| Crystal | Symmetry | Method | Electron-phonon coupling constant λ | Electrons' mean free path at 300 K [nm] |
|---|---|---|---|---|
| ordered W0.375Mo0.625 | Im-3m | PBEsol | 0.368 | 13.56 |
| TiAuIn | P63/mmc | r²SCAN | 0.651 | 2.456 |